Calculated properties

[r2SCAN meta-GGA] C3 F1 Ge1 (P-3m1, trigonal): ΔEf = -0.6 eV atom⁻¹
[r2SCAN meta-GGA] LiBa2ReH6 (Fm-3m): ΔEf = -0.5 eV atom⁻¹